r²SCAN on HSE06 geometries run on tetragonal rutile SnO2, Zn incorporated on the Sn sublattice, charge -1, spin 1/2, about Cs symmetry, nucleus: Sn with 6 O at 1.99 to 2.16 Å, 2.16 Å from the atom with the most spin (remark: the isotropic part lacks core polarization) finished: isotropic ¹¹⁹Sn hyperfine coupling constant A_iso = 129 MHz, A_dip(¹¹⁹Sn) (A∥ = A_iso + 2A_dip) = 5.79 MHz